monoclinic HfO2 in P21/c, C on O's site next to Ca on Hf's site, charge -1, spin 1/2, on the O site with 3 Hf at a mean 2.08 Å, about C1 symmetry, nucleus: Hf with 6 O at 2.03 to 2.28 Å and 1 C at 2.22 Å, 2.22 Å from the atom with the most spin
functional: HSE06
remark: the isotropic part lacks core polarization
¹⁷⁷Hf Fermi contact hyperfine interaction: -20.0 MHz
¹⁷⁷Hf anisotropic hyperfine parameter b (A∥ = a + 2b): 1.36 MHz

hafnium zirconium oxide (HfZrO4) in Pc, tantalum-for-hafnium substitution paired with interstitial hydrogen, overall spin moment 1 μB when the defect charge is -1, 0 μB when it is -2, metastable arrangement when it is -1
functional: DD-r²SCAN
remark: a lower electronic state was found; such values missed their lab check
vertical photoionisation energy for electron release from charge state -2: 2.38 eV

bare Mo(110), surface Mo atom (bonded to 10 Mo, and to N of the adsorbate; 0.1 Å above the adsorbate-free surface's top heavy atom) beside intact adsorbed HNEtMe, coverage 0.89 per nm²
functional: r²SCAN+rVV10
shortest Mo–Mo bond: 2.72 angstrom
maximum Mo–Mo bond length: 3.17 angstrom
length of the Mo-N bond to the adsorbed species: 2.34 angstrom

wurtzite GaN in P63mc, B on Ga's site next to Mn on Ga's site, charge -1, spin 5/2, about C1 symmetry, nucleus: Ga with 4 N at 1.91 to 1.96 Å, 3.25 Å from the atom with the most spin
functional: PBEsol on HSE06 geometries
remark: the isotropic part lacks core polarization
⁶⁹Ga isotropic hyperfine coupling: 14.0 MHz
Ga-69 dipolar hyperfine constant A_dip (A∥ = A_iso + 2A_dip): 0.63 MHz

OsAl in Pm-3m, Y on Al's site
functional: r²SCAN
remark: not checked against measurements
dissolution energy of Y with elemental bulk Y and Al as reference states: 2.22 eV

magnesium zinc selenide (MgZn7Se8) in F-43m, interstitial tungsten, ordered phase of the alloy
functional: r²SCAN
Bader charge on W for defect charge state q = +3: 1.17 e
Bader charge on W for defect charge state q = +2: 0.92 e
Bader charge on W for defect charge state q = +1: 0.69 e
Bader charge on W for defect charge state q = 0: 0.43 e

amorphous gallium zinc oxide with an atomic Ga:Zn ratio of 1:5, H atom (of a hydroxyl; nearest O at 0.974 and 2.10 Å; its O has Zn at 2.16 Å (which has 4 O), Zn at 2.19 Å (4 O), Zn at 2.19 Å (4 O)) at interstitial H (charge -1; as a hydroxyl; nearest metals Zn at 2.3 Å, Zn at 2.5 Å, Zn at 2.8 Å, Zn at 3.0 Å and Zn at 3.4 Å)
functional: r²SCAN
remark: such values missed their lab check, which had only other elements; a learned potential made the glass; metals trap two of the electrons, and in HSE06 such forms are almost never as stable as charge +1; includes a lasting rearrangement of the glass
quadrupolar coupling C_Q(²H): 0.278 MHz
electric-field-gradient (EFG) asymmetry η: 0.02

W-for-Ni substitution at the NiAl(110)‖bilayer-graphene coincidence interface, 1 solute atom/1.04 nm², supercell matching 9:20 surface cells, rotation θ = 30°, ε(graphene) = 0.8%, -1.2%
functional: RPBE+D4
remark: not checked against measurements; an idealized interface, with no sites tried inside the graphene
min E_seg vs. substitutional solute in bulk NiAl (E_seg < 0: segregation favored): -0.14 eV

TiAl in P4/mmm, He trapped at a vacancy of Ti, He next to 4 Ti and 8 Al
functional: r²SCAN
remark: not checked against measurements; run without spin, though r2SCAN would give the crystal moments
Eb of interstitial He to the vacancy (no ZPE, Eb > 0 for attraction): 2.43 eV
ZPE-corrected binding energy of interstitial helium to the vacancy (positive for attraction): 2.48 eV

amorphous gallium zinc oxide with an atomic Ga:Zn ratio of 5:1, O atom (bonded to 3 Ga; 2.15 Å from the defect) at interstitial H (charge -1; as a hydroxyl; nearest metals Ga at 2.4 Å, Ga at 2.5 Å, Zn at 2.8 Å, Ga at 2.9 Å and Ga at 3.0 Å)
functional: HSE06 on r²SCAN geometries
remark: such values missed their lab check; a learned potential made the glass; metals trap two of the electrons; includes a lasting rearrangement of the glass
¹⁷O QCC (C_Q): 5.18 MHz

layered hexagonal (held flat) AlN with Zn on 8.33% of the cation sites and Ti on 8.33% of the cation sites, clamped to the wurtzite phase's (0001) plane at +2% biaxial strain, one quasi-random Al40Zn4Ti4N48 cell
functional: PBEsol
remark: the same calculation in HSE06 missed its lab check
calculated Eg (counting any defect levels): 1.16 eV

Si(OH)3-GeH3 + OH⁻ + N(CH3)4⁺ reaction (aqueous, Si-Ge cleavage, SiGe cluster model), 3 more waters included explicitly, 1 mol dm⁻³ etchant with its components already associated, proceeds associatively
functional: B3LYP-D4/C-PCM
remark: this method missed its lab check; ωB97M-V's barriers for Ge and SiGe are far above those from measured etch rates
free energy rise between the two structures that determine the ωB97M-V barrier (25 °C): 73.9 kJ/mol

amorphous In-Ga oxide (In:Ga = 3:1), O atom (bonded to 3 In; 2.69 Å from the defect) at interstitial H (charge -1; as H on metal; nearest metals In at 1.7 Å, In at 2.0 Å, In at 3.0 Å, In at 3.3 Å and In at 3.4 Å)
functional: HSE06 on r²SCAN geometries
remark: such values missed their lab check; a learned potential made the glass; usually not the lowest form at this charge
¹⁷O QCC (C_Q): 5.17 MHz

the reaction Ni(dmap)2(g) + 2/3 Si3H8(g) → NiSi2(s) + Hdmap(g) + CH3N(CH3)CH2C(CH3)O(g) + 8/3 H2(g), Hdmap: 1-dimethylamino-2-propanol, dmap: 1-dimethylamino-2-propoxide
functional: rev-vdW-DF2
remark: this method missed its lab check, putting depositions too far uphill
electronic energy change of the reaction, ΔE: -1.43 eV
reaction Gibbs energy at 200 °C with all gaseous species at partial pressures of 1 bar: -3.66 eV
reaction Gibbs energy at 300 °C with all gaseous species at partial pressures of 1 bar: -4.08 eV
reaction Gibbs energy at 400 °C with all gaseous species at partial pressures of 1 bar: -4.51 eV

S-doped 2H-MoTe2 (P63/mmc) with 2.08% of Te sites substituted (5.4×10²⁰ cm⁻³), bulk layered structure, periodically repeated neutral impurities, r2SCAN+rVV10 lattice of the pure host, spin-orbit coupling not included
functional: TASK on r²SCAN+rVV10 geometries
remark: not checked against measurements
energy shift of the top of the valence band on doping, with the cores of the host atoms lined up: 0.021 eV
unfolded spectral weight of the valence band maximum: 98 %
S contribution to the valence band maximum: 1.0 %
doping-induced conduction band edge shift (aligned at the host cores): 0.001 eV
Bloch character retained by the conduction band edge: 66 %
S character at the bottom of the conduction band: 0.3 %

(101)-oriented alpha-cristobalite SiO2 with 4.9 Q3 Si-OH surface sites per nm², band of the O-H stretch of hydrogen-bonded OH bonded to Si (the lower in wavenumber of 2 such; one mode per cell) at the reacting site after the step O-Ru(C5H5)(CO)2* + H2O → O-Ru(OH)(CO)2* + CpH (earlier: RuCpEt(CO)2 binds at O-H and loses Et as C2H6), cell area 1.6 nm²
functional: rev-vdW-DF2
remark: not checked against measurements; the product may have lower forms
integrated IR absorption intensity per cell, polarised along the surface normal: 490 km/mol

gaseous Ga(SiMe3)Cl2, name: dichloro(trimethylsilyl)gallium
functional: G0W0@ωB97X-D3(BJ)//ωB97X-D3(BJ)
ionization energy of occupied level 1, counted from the highest, degenerate levels grouped: 9.8 eV

the reaction Rh(EtCp)(chd)* → Rh(cyclo[C(CHCH3)CHCHCHCH])(chd)* + H* on Rh(111) precovered with 7.6 CO per nm², 1.57 nm² cell, chd: 1,3-cyclohexadiene
functional: r²SCAN+rVV10//rev-vdW-DF2
remark: the same calculation in rev-vdW-DF2 missed its lab check on clean surfaces' barriers; the slab's lower magnetic state isn't used
forward barrier Ea,fwd, referenced to the adsorbed reactant: 0.41 eV
ΔEa,app (covered − clean), with gas-phase reference states: -0.68 eV

aqueous conversion of [Cu(C3H5O3)(H2O)2] (distorted T-shaped, singlet, ligand bound by 1 carboxyl O, protonated at alcohol O) to [Cu(C3H5O3)(H2O)] (T-shaped, singlet, ligand bound by 1 alcohol OH and 1 carboxyl O, protonated at coordinated alcohol O), balanced by liquid water; ligand, in any protonation state: L-lactate
functional: ωB97M-V/SMD//B3LYP-D4 with no outer waters
remark: not checked against measurements
Gibbs energy change under standard-state conditions at 25 °C: -1.3 kJ/mol

alpha-Al2O3, calcium-for-aluminum substitution paired with a zirconium-for-aluminum substitution, charge +1, spin 1/2, about C1 symmetry, nucleus: O with 3 Al at 1.86 to 1.93 Å, 1 O at 2.12 Å and 1 Ca at 2.13 Å, 2.12 Å from the atom with the most spin
functional: HSE06
¹⁷O principal hyperfine coupling constant (smallest in magnitude): 0.91 MHz
¹⁷O principal hyperfine coupling constant (middle by magnitude): 1.40 MHz
principal component of A(¹⁷O) with the largest absolute value: -214 MHz
core contribution to the ¹⁷O Fermi contact term: 59.8 MHz

reaction of H3PO4 with Si(OH)2F–OSiH3 (model compound for SiO2) that cleaves the Si–O linkage in aqueous solution, 4 additional explicit water molecules, 1 M etchant, associative mechanism
functional: r²SCAN-D4/SMD//B3LYP-D4
remark: this method missed its lab check; the change with temperature is unreliable
log10 of the Eyring rate constant per bond (s⁻¹) at 80 °C and 1 M etchant: 2.8
log10 of the Eyring rate constant per bond (s⁻¹) at 160 °C and 1 M etchant: 2.7

Ge(100)-(2×1) surface made up of H–Ge–Ge–SH dimers with all SH groups on one side of the row, band of the Ge-S stretch of SH bonded to Ge (2 modes per cell) at the reacting site after the step S-H* + Hf(NMe2)4 → S-Hf(NMe2)3* + HNMe2, cell area 1.3 nm²
functional: r²SCAN+rVV10
remark: not checked against measurements; the product may have lower forms
integrated IR absorption intensity per cell, polarised along the surface normal: 2.5 km/mol

tantalum carbide (TaC) in Fm-3m, vacancy-mediated osmium diffusion, on the C sublattice, in a pair with one C vacancy
functional: r²SCAN
remark: this method missed its lab check
activation energy of diffusion at a fixed vacancy concentration: 2.59 eV

near-interface H_i at the GaN(0001)/Al2SiO5 interface, z = 5.0 Å into the a-Al2SiO5 from interface 1, GaN Ga face (0001) against amorphous Al2SiO5, coordination 1 O (q = +1) and 1 Si (q = -1)
functional: HSE06
remark: one site in one model
total spin magnetic moment (q = +1): 0.00 μ_B
nearest-neighbor distance of the H atom, to O, charge state +1: 0.986 angstrom
IAO partial charge on H (charge state +1): 0.37 e

Y_1 on Au(111)
functional: transition-state theory on r²SCAN+rVV10
remark: this method missed its lab check on barriers; only a scale, as the barrier is under 3 kT
hop frequency per pathway in the easiest direction at 25 °C: 1.7e+11 s⁻¹
hop frequency per pathway in the easiest direction at 100 °C: 3e+11 s⁻¹
hop frequency per pathway in the easiest direction at 250 °C: 5.6e+11 s⁻¹
hop frequency per pathway in the easiest direction at 400 °C: 8e+11 s⁻¹

glassy Al2SiO5, reaction Al-O + HCl → Al-Cl + H-O of one molecule with one Al-O bond, at one 1.92 Å Al–O bond chosen for a low-energy transition state, attacked Al bonded to 5 O, leaving O bonded to 3 Al at 124° and 127° to that bond, before the molecule arrives
functional: r²SCAN+rVV10
remark: a learned potential made the glass
Bader charge on the attacked Al atom: 2.51 e
net atomic charge of the leaving O from Bader analysis: -1.66 e

P vacancy near the HfO2/In-terminated InP(001) interface, 2.0 Å into the InP from interface 2, the lower cation-terminated (001) face of InP against HfO2, at a site bonded to 4 In
functional: HSE06
remark: one site in one model; this method missed its lab check
isotropic 115In hyperfine parameter at the most spin-polarized atom in charge state +2: 601.9 MHz

GaSb (F-43m) with Se on 6.25% of the Sb sites (1.1×10²¹ cm⁻³), periodic array of neutral dopants, at the undoped r2SCAN+rVV10 lattice, no spin-orbit coupling
functional: LAK on r²SCAN geometries
remark: the same calculation in HSE06 missed its lab check
calculated doping-induced band gap change between the host-like band edges: -0.243 eV

charge-compensated Gd-doped HfO2, space group Pbcn (No. 60), 6.25% cation-site doping, 1.56% of O sites vacant, epitaxially strained to the (111) plane of the polar phase at +3% biaxial strain, in its own lowest-energy orientation, single Hf30Gd2O63 SQS
functional: PBEsol
remark: not checked against measurements
energy relative to the polar orthorhombic Pca2_1 film: 41.6 meV per formula unit

the gas-phase dissociative electron attachment e⁻ + MgCp(iPr) → MgCp⁻ + iPr
functional: B2GP-PLYP-D3(BJ)//ωB97X-D3(BJ)
remark: not checked against measurements
thermochemical reaction threshold ΔE(0 K): 1.23 eV

Nb in Im-3m, freestanding (110) thin film (t = 3.99 nm), conduction along [001] at 300 K, 17 atomic planes thick
functional: PBEsol + non-self-consistent spin-orbit coupling on rescaled r²SCAN geometries
remark: not checked against measurements; a lower magnetic state may have been missed
ballistic conductance per width G/W at -0.2 eV relative to the Fermi level: 100 G₀/nm
ballistic conductance per width G/W at -0.1 eV relative to the Fermi level: 96.7 G₀/nm
ballistic conductance per width G/W at +0.1 eV relative to the Fermi level: 83.6 G₀/nm
ballistic conductance per width G/W at +0.2 eV relative to the Fermi level: 77.2 G₀/nm

indium phosphide (InP), oxygen-for-phosphorus substitution paired with an oxygen-for-phosphorus substitution, charge +1, spin 1/2, about Cs symmetry, nucleus: P with 4 In at 2.56 to 2.63 Å, 4.46 Å from the atom with the most spin, mean of 2 alike
functional: PBEsol on HSE06 geometries
remark: this charge is never the stable one
net unpaired spin inside the atomic Voronoi polyhedron: 0.019 electrons